formula	case	functional	remark	pre-reactive complex energy relative to the separated reactants (free molecule and empty glass) [eV]
amorphous GeSe2	reaction Ge-Se + HBr → Ge-Br + H-Se of one molecule with one Ge-Se bond, at one 2.36 Å bond picked as typical, with the attacked Ge bonded to 4 Se, and the leaving Se to 2 Ge at an angle of 102° to the bond	r²SCAN on r²SCAN+rVV10 geometries	not checked against measurements; a learned potential made the glass	0.94